According to harmonic transition-state theory on optB88-vdW//rev-vdW-DF2, the reaction CHCHCCHCH* → CHCHCCHC* + H* on Rh(100) (remark: the same calculation in rev-vdW-DF2 missed its lab check on barriers) has a decadic logarithm of the forward rate coefficient in s⁻¹ at 200 °C of 3.0, a decadic logarithm of the forward rate coefficient in s⁻¹ at 300 °C of 4.8, a decadic logarithm of the forward rate coefficient in s⁻¹ at 400 °C of 6.1 and a base-10 logarithm of the per-site reverse rate constant in s⁻¹ at 300 °C and unit coverages of 7.4.
At the harmonic transition-state theory on r²SCAN+rVV10//rev-vdW-DF2 level, the reaction Ru(dmbd)(CO)3* → Ru(CH3C(CH)C(CH2)CH3)(CO)3* + H* on Ru(10-15) precovered with 5.9 O per nm² (1.69 nm² cell, dmbd: 2,3-dimethylbutadiene) (remark: the same calculation in rev-vdW-DF2 missed its lab check on clean surfaces' barriers; the search may have missed a lower arrangement of the layer; may be too fast, as any rise to the separated fragments isn't counted) shows a decadic logarithm of the forward rate coefficient in s⁻¹ at 200 °C of 1.0, a decadic logarithm of the forward rate coefficient in s⁻¹ at 300 °C of 3.2, a decadic logarithm of the forward rate coefficient in s⁻¹ at 400 °C of 4.7 and a log₁₀ of the reaction probability per gas-surface collision at 300 °C, without blocking by the layer of 0.0.
At the harmonic transition-state theory on rev-vdW-DF2 level, the reaction Ir(hfac)* + H* → Ir* + Hhfac* on Ir(100) (Hhfac: hexafluoroacetylacetone (enol), hfac: hexafluoroacetylacetonate) (remark: this method missed its lab check on barriers; only an estimate, as no saddle converged) shows a log₁₀(k_1/s⁻¹), forward step, per site with θ = 1 for each adsorbed reactant, T = 200 °C of 1.1, a log₁₀(k_1/s⁻¹), forward step, per site with θ = 1 for each adsorbed reactant, T = 300 °C of 3.3, a log₁₀(k_1/s⁻¹), forward step, per site with θ = 1 for each adsorbed reactant, T = 400 °C of 4.9 and a base-10 logarithm of the per-site reverse rate constant in s⁻¹ at 300 °C and unit coverages of 4.2.